defect complex of an oxygen vacancy and an added nitrogen atom near the a-Al2O3/a-InGaZnO4 heterointerface, 5.1 Å deep in a-Al2O3, measured from interface 2 | HISS (remark: one site in one model; the same calculation in HSE06 missed its lab check) | (0/-1) charge transition level above the VBM of amorphous InGaZnO4 3.30 eV
an O vacancy with added 2 H near the interface of amorphous SiO2 on amorphous InGaZnO4, 0.8 Å into the amorphous InGaZnO4 from interface 1 | TASK (remark: one site in one model; the passivant doesn't stay bonded at the defect; includes a wider rearrangement of the stack; an unsure charge correction; its depth differs with its charge; the same calculation in HSE06 missed its lab check) | (+4/+2) charge transition level above the VBM of amorphous InGaZnO4 1.58 eV